Simulation summary

1. barium magnesium mercury phosphide (Ba₄MgHgP₄) (Cm, No. 8): DD-RSH-CAM with spin-orbit coupling theoretical band gap 1.4 eV
2. Sr-Cd compound Sr₂Cd (I4/mmm, No. 139): r²SCAN theoretical band gap 0.0 eV
3. Mn-Pt compound MnPt₃ (P6₃/mmc, No. 194): r²SCAN theoretical band gap 0.0 eV
4. sodium silver arsenide (Na₂AgAs) (Cmcm, No. 63): r²SCAN theoretical band gap 1.0 eV
5. indium iodide (InI) (Pm3̄m, No. 221): r²SCAN+rVV10 theoretical band gap 0.9 eV
6. CsKTeI4 (Pmmm): r²SCAN theoretical band gap 1.2 eV
7. sodium silver telluride (NaAgTe) (Pnma, No. 62): HSEsol theoretical band gap 1.2 eV
8. Al₃BO₆ (P1̄, No. 2): HSE theoretical band gap 7.8 eV